{"compound": "isolated system of one neutral hydrogen atom and one neutral magnesium atom", "system": "lowest electronic state found, head-on collision, by centre-of-mass energy", "method": "scalar-relativistic PBE0", "remark": "not checked against measurements", "distance of closest approach at 1 eV [Å]": 1.200, "distance of closest approach at 3 eV [Å]": 1.079, "distance of closest approach at 10 eV [Å]": 0.859, "distance of closest approach at 30 eV [Å]": 0.592, "distance of closest approach at 100 eV [Å]": 0.3435, "distance of closest approach at 300 eV [Å]": 0.2044}
{"compound": "non-crystalline In–Ga–Zn oxide with [In]:[Ga]:[Zn] = 3:1:1", "system": "In atom (bonded to 6 O; 3.72 Å from the defect) at an O vacancy (charge 0; the missing O was bonded to 3 In; nearest metals In at 1.7 Å, In at 1.8 Å, In at 2.2 Å, In at 3.2 Å and Ga at 3.6 Å)", "method": "DFT (r2SCAN)", "remark": "such values missed their lab check, which had only other elements; a learned potential made the glass", "nuclear quadrupole interaction constant C_Q(¹¹⁵In) [MHz]": -276, "EFG tensor asymmetry": 0.29}
{"compound": "P21/c monoclinic phase of ZrO2 with Sm dopants at 12.5% of cation sites and charge-neutralizing O vacancies at 3.12% of sites", "system": "stress-free, one quasi-random Zr28Sm4O62 cell", "method": "DFT (r2SCAN)", "remark": "not checked against measurements; a more distorted form of the stress-free polar phase is lower", "relative energy with respect to the ferroelectric Pca2_1 phase [meV per formula unit]": -34.1}
{"compound": "gaseous (diethylamino)silane (SiH3(NEt2))", "system": "C atom (bonded to 2 H, N and C; one of 2 alike), isolated molecule", "method": "r2SCAN+rVV10", "C-H bond length (min) [Å]": 1.09, "largest bonded C–H distance [Å]": 1.10, "d(C–N) [Å]": 1.46, "C–C bond length [Å]": 1.53}